DFT results

Compound  Symmetry  Case  Theory  Result
β-Mn2V2O7  C2/m  neutral O vacancy (2-fold site), 33-atom cell  PBE  theoretical HOMO-LUMO gap 0.000 eV
Al3VO6  R3, #146  Cd_V center, 1 in 4  PBE  cell spin magnetic moment 5 μ_B; maximum atom-resolved spin moment 1.228 μ_B